DFT results

## Mn2CoAu (P4/mmm)
DFT-PBEsol results
remark: not the ground state
mean atomic volume: 13.5 Å³/atom